crystal  space group  theory  elastic constant C44 [GPa]  Poisson's ratio (Hill average)  longitudinal speed of sound in a polycrystal [km/s]  transverse speed of sound in a polycrystal [km/s]  elastic Debye temperature [K]
Ti₄AuAsP₂  No. 187  MACE-MPA-0 (machine-learned potential)  75.65  0.298  5.160  2.766  359.3
Fe3Co4Si  I4/mmm  PET-OMat-S (machine-learned potential)  131.6  0.306  6.025  3.186  472.4
FePd₃Ni₄  No. 139  PET-OMat-S (machine-learned potential)  106.7  0.308  5.257  2.768  394.9
NaSrSb  No. 194  DFT (PBEsol)  16.41  0.324  3.339  1.703  180.9